With LAK on r2SCAN geometries, we obtain for a Ga atom (bonded to 4 O; to 5 O without the defect; 3.70 Å from the defect) at interstitial H (charge -1; as a hydroxyl; nearest metals Ga at 2.3 Å, Ga at 2.6 Å, Ga at 2.7 Å, Zn at 3.0 Å and Ga at 3.2 Å) in a-GaZnO (Ga:Zn = 5:1) (remark: such values missed their lab check; a learned potential made the glass; metals trap two of the electrons; includes a lasting rearrangement of the glass) a ⁷¹Ga C_Q of -19.8 MHz. With LAK on r2SCAN geometries, we obtain for a Ga atom (bonded to 4 O at 1.82 to 1.90 Å) in a-In–Ga–Zn–O with cation ratio In:Ga:Zn = 2:1:3 (defect-free quenched configuration #6) (remark: such values missed their lab check; a learned potential made the glass) a ⁷¹Ga C_Q of 20.5 MHz. With HSE06 on r2SCAN geometries, we obtain for a Ga atom (with a share of the trapped electrons; neighbours O at 1.85, 1.87 and 1.92 Å; nearest metal In at 2.68 Å; 1.71 Å from the defect) at an O vacancy (charge 0; the missing O was bonded to 2 In and 2 Ga; nearest metals In at 1.7 Å, Ga at 1.7 Å, In at 2.1 Å, Ga at 2.9 Å and Ga at 3.6 Å) in a-InGaO (In:Ga = 2:1) (remark: such values missed their lab check; a learned potential made the glass; includes a lasting rearrangement of the glass; the sign means little, as η is near 1) a ⁷¹Ga C_Q of 14.0 MHz and a η (EFG) of 0.90. Calculations on a Ga atom (bonded to 4 O at 1.80 to 1.92 Å) in a-GaZnO (Ga:Zn = 1:1) (defect-free quenched configuration #6) with LAK on r2SCAN geometries (remark: such values missed their lab check; a learned potential made the glass) yield a ⁷¹Ga C_Q of -14.2 MHz. With HSE06 on r2SCAN geometries, we obtain for a Ga atom (bonded to 5 O; to 4 O without the defect; 3.71 Å from the defect) at interstitial H (charge +1; as a hydroxyl; nearest metals Ga at 2.6 Å, Ga at 2.6 Å, Ga at 2.7 Å, Ga at 3.1 Å and In at 3.3 Å) in a-InGaO (In:Ga = 1:2) (remark: such values missed their lab check; a learned potential made the glass; includes a lasting rearrangement of the glass) a ⁷¹Ga C_Q of -26.9 MHz. Calculations on a Ga atom (bonded to 4 O; 2.97 Å from the defect) at an O vacancy (charge 0; the missing O was bonded to 2 Ga and 1 Zn; nearest metals Ga at 1.6 Å, Ga at 1.9 Å, Zn at 2.6 Å, Ga at 3.0 Å and Ga at 3.1 Å) in a-In–Ga–Zn–O with cation ratio In:Ga:Zn = 1:2:1 with HSE06 on r2SCAN geometries (remark: such values missed their lab check; a learned potential made the glass; the sign means little, as η is near 1) yield a ⁷¹Ga C_Q of 9.6 MHz. Calculations on a Ga atom (bonded to 5 O; 3.66 Å from the defect) at interstitial H (charge -1; as H on metal; nearest metals Ga at 1.5 Å, Ga at 2.4 Å, Ga at 2.8 Å, Ga at 3.1 Å and Ga at 3.3 Å) in amorphous In-Ga-Zn oxide (In:Ga:Zn = 2:3:1) with DFT (r2SCAN) (remark: such values missed their lab check; a learned potential made the glass; usually not the lowest form at this charge; includes a lasting rearrangement of the glass) yield a ⁷¹Ga C_Q of 13.4 MHz and a η (EFG) of 0.13. Calculations on a Ga atom (bonded to 5 O; 3.57 Å from the defect) at an O vacancy (charge +2; the missing O was bonded to 3 Ga; nearest metals Ga at 1.6 Å, Ga at 2.5 Å, Ga at 2.7 Å, Ga at 3.2 Å and Ga at 3.3 Å) in Ga2O3 in the amorphous phase with DFT (r2SCAN) (remark: such values missed their lab check; a learned potential made the glass) yield a ⁷¹Ga C_Q of 24.5 MHz and a η (EFG) of 0.70.